First-principles data

compound, system, functional, remark, internuclear distance of the fluorine-boron bond [Å], "height along the surface normal, measured from the adsorbate-free slab's topmost heavy atom [Å]"
α-cristobalite SiO2(101) with 2.4 OSiMe3 and 2.4 OH per nm², "F atom (bonded to B; one of 3 alike) of intact adsorbed BF3, coverage 0.61 per nm²", r2SCAN+rVV10, one of several forms of this termination, 1.35, -0.9